HSE06 on r²SCAN+rVV10 geometries predicts that antipolar orthorhombic (Pbca) HfO₂ doped with 6.25 cat.% Y, charge-compensated by oxygen vacancies on 1.56% of the O sites (lattice-matched to the polar phase's (111) plane under -1% biaxial strain, own minimum-energy orientation, cation disorder from a single Hf₃₀Y₂O₆₃ SQS) (remark: not checked against measurements) has a HOMO energy relative to the polar Pca2_1 film, anion-aligned of -0.14 eV and a conduction band minimum relative to that of the polar Pca21 film (aligned at the anions) of 0.44 eV.
HSE06 on r²SCAN+rVV10 geometries gives Sc-substituted m-phase HfO₂ (P21/c) with a Sc cation fraction of 6.25% and a compensating O-vacancy fraction of 1.56% (lattice-matched to the polar phase's (001) plane under -2% biaxial strain, own minimum-energy orientation, cation disorder from a single Hf₃₀Sc₂O₆₃ SQS) (remark: not checked against measurements) a HOMO energy relative to the polar Pca2_1 film, anion-aligned of -0.14 eV and a conduction band minimum relative to that of the polar Pca21 film (aligned at the anions) of 0.10 eV.
HSE06 on r²SCAN+rVV10 geometries predicts that Hf₀.₅Zr₀.₅O₂ (polar orthorhombic Pca2₁) doped with Ba on 3.12% of the cation sublattice and charge-balanced by vacancies on 1.56% of O sites (lattice-matched to the polar phase's (001) plane under -1% biaxial strain, own minimum-energy orientation, cation disorder from a single Zr₁₆Hf₁₅BaO₆₃ SQS) (remark: not checked against measurements) has a HOMO energy relative to the polar Pca2_1 film, anion-aligned of 0.00 eV and a conduction band minimum relative to that of the polar Pca21 film (aligned at the anions) of 0.00 eV.
HSE06 on r²SCAN+rVV10 geometries predicts that polar orthorhombic (Pca21) ZrO2 with Ti on 12.5% of the cation sites (clamped to the polar phase's (001) plane at -2% biaxial strain, in its own lowest orientation, one quasi-random Zr28Ti4O64 cell) (remark: not checked against measurements) has a HOMO energy relative to the polar Pca2_1 film, anion-aligned of -0.05 eV and a conduction band minimum relative to that of the polar Pca21 film (aligned at the anions) of -0.05 eV.
HSE06 on r²SCAN+rVV10 geometries gives antipolar orthorhombic (Pbca) ZrO₂ doped with 6.25 cat.% Lu, charge-compensated by oxygen vacancies on 1.56% of the O sites (lattice-matched to the polar phase's (111) plane under +2% biaxial strain, own minimum-energy orientation, cation disorder from a single Zr₃₀Lu₂O₆₃ SQS) (remark: not checked against measurements) a HOMO energy relative to the polar Pca2_1 film, anion-aligned of -0.07 eV and a conduction band minimum relative to that of the polar Pca21 film (aligned at the anions) of 0.07 eV.
HSE06 on r²SCAN+rVV10 geometries gives Nd-substituted m-phase HfO₂ (P21/c) with a Nd cation fraction of 6.25% and a compensating O-vacancy fraction of 1.56% (lattice-matched to the polar phase's (111) plane under +2% biaxial strain, own minimum-energy orientation, cation disorder from a single Hf₃₀Nd₂O₆₃ SQS) (remark: not checked against measurements; 4f levels left out) a HOMO energy relative to the polar Pca2_1 film, anion-aligned of -0.13 eV and a conduction band minimum relative to that of the polar Pca21 film (aligned at the anions) of -0.03 eV.
HSE06 on r²SCAN+rVV10 geometries gives ZrO₂ in the tetragonal P42/nmc phase with 6.25% tin substitution on the cation sublattice (lattice-matched to the polar phase's (111) plane under 0% biaxial strain, own minimum-energy orientation, cation disorder from a single Zr₃₀Sn₂O₆₄ SQS) (remark: not checked against measurements) a HOMO energy relative to the polar Pca2_1 film, anion-aligned of -0.18 eV and a conduction band minimum relative to that of the polar Pca21 film (aligned at the anions) of 0.24 eV.
HSE06 on r²SCAN+rVV10 geometries gives tetragonal (P42/nmc) Hf0.5Zr0.5O2 with Y on 12.5% of the cation sites and compensating vacancies on 3.12% of the O sites (clamped to the polar phase's (001) plane at -2% biaxial strain, in its own lowest orientation, one quasi-random Hf14Zr14Y4O62 cell) (remark: not checked against measurements) a HOMO energy relative to the polar Pca2_1 film, anion-aligned of 0.04 eV and a conduction band minimum relative to that of the polar Pca21 film (aligned at the anions) of 0.16 eV.
HSE06 on r²SCAN+rVV10 geometries predicts that monoclinic (P21/c) ZrO2 with La on 12.5% of the cation sites and compensating vacancies on 3.12% of the O sites (clamped to the polar phase's (001) plane at +2% biaxial strain, in its own lowest orientation, one quasi-random Zr28La4O62 cell) (remark: not checked against measurements; the polar phase is strongly distorted) has a HOMO energy relative to the polar Pca2_1 film, anion-aligned of -0.05 eV and a conduction band minimum relative to that of the polar Pca21 film (aligned at the anions) of -0.15 eV.
HSE06 on r²SCAN+rVV10 geometries predicts that the monoclinic P21/c phase of HfO₂ with 3.12% uncompensated vacancies on the O sublattice (pseudomorphic to the polar phase's (111) plane biaxially strained by 0%, adopting its own minimum-energy orientation, Hf₃₂O₆₂ cell) (remark: not checked against measurements; the monoclinic phase is strongly distorted) has a HOMO energy relative to the polar Pca2_1 film, anion-aligned of 0.34 eV and a conduction band minimum relative to that of the polar Pca21 film (aligned at the anions) of 0.28 eV.
HSE06 on r²SCAN+rVV10 geometries gives antipolar orthorhombic (Pbca) ZrO₂ doped with 6.25 cat.% Sr, charge-compensated by oxygen vacancies on 3.12% of the O sites (lattice-matched to the polar phase's (001) plane under 0% biaxial strain, own minimum-energy orientation, cation disorder from a single Zr₃₀Sr₂O₆₂ SQS) (remark: not checked against measurements) a HOMO energy relative to the polar Pca2_1 film, anion-aligned of -0.07 eV and a conduction band minimum relative to that of the polar Pca21 film (aligned at the anions) of 0.16 eV.
HSE06 on r²SCAN+rVV10 geometries predicts that Sn-doped antipolar orthorhombic Pbca Hf₀.₅Zr₀.₅O₂ with 6.25% of the cation sites occupied by Sn (lattice-matched to the polar phase's (111) plane under +2% biaxial strain, own minimum-energy orientation, cation disorder from a single Hf₁₅Zr₁₅Sn₂O₆₄ SQS) (remark: not checked against measurements) has a HOMO energy relative to the polar Pca2_1 film, anion-aligned of -0.05 eV and a conduction band minimum relative to that of the polar Pca21 film (aligned at the anions) of -0.25 eV.
HSE06 on r²SCAN+rVV10 geometries predicts that Hf₀.₅Zr₀.₅O₂ (polar orthorhombic Pca2₁) doped with Zn on 3.12% of the cation sublattice and charge-balanced by vacancies on 1.56% of O sites (lattice-matched to the polar phase's (111) plane under +2% biaxial strain, own minimum-energy orientation, cation disorder from a single Zr₁₆Hf₁₅ZnO₆₃ SQS) (remark: not checked against measurements) has a HOMO energy relative to the polar Pca2_1 film, anion-aligned of 0.00 eV and a conduction band minimum relative to that of the polar Pca21 film (aligned at the anions) of 0.00 eV.
HSE06 on r²SCAN+rVV10 geometries predicts that HfO₂ (polar orthorhombic Pca2₁) doped with Gd on 6.25% of the cation sublattice and charge-balanced by vacancies on 1.56% of O sites (lattice-matched to the polar phase's (001) plane under +3% biaxial strain, own minimum-energy orientation, cation disorder from a single Hf₃₀Gd₂O₆₃ SQS) (remark: not checked against measurements; 4f levels left out) has a HOMO energy relative to the polar Pca2_1 film, anion-aligned of -0.03 eV and a conduction band minimum relative to that of the polar Pca21 film (aligned at the anions) of 0.05 eV.
HSE06 on r²SCAN+rVV10 geometries gives o-Hf₀.₅Zr₀.₅O₂ (Pca2₁, polar) with 3.12% of O sites vacant and uncompensated (lattice-matched to the polar phase's (001) plane under -2% biaxial strain, own minimum-energy orientation, cation disorder from a single Hf₁₆Zr₁₆O₆₂ SQS) (remark: not checked against measurements) a HOMO energy relative to the polar Pca2_1 film, anion-aligned of 0.01 eV and a conduction band minimum relative to that of the polar Pca21 film (aligned at the anions) of -0.07 eV.
HSE06 on r²SCAN+rVV10 geometries predicts that ZrO₂ (polar orthorhombic Pca2₁) doped with Ba on 6.25% of the cation sublattice and charge-balanced by vacancies on 3.12% of O sites (lattice-matched to the polar phase's (001) plane under 0% biaxial strain, own minimum-energy orientation, cation disorder from a single Zr₃₀Ba₂O₆₂ SQS) (remark: not checked against measurements) has a HOMO energy relative to the polar Pca2_1 film, anion-aligned of 0.00 eV and a conduction band minimum relative to that of the polar Pca21 film (aligned at the anions) of 0.00 eV.